Calculated properties

r2SCAN meta-GGA predicts that Al$_{2}$AsGaInP$_{3}$ (#8) has a lattice constant a of 7.963 angstrom, a cell length b of 7.974 angstrom, a unit cell dimension c of 6.860 angstrom, a theoretical density of 3.797 g/cm3, a mean nearest-neighbour (NN) spacing of 2.400 angstrom and a β (conventional cell) of 125.3 degrees.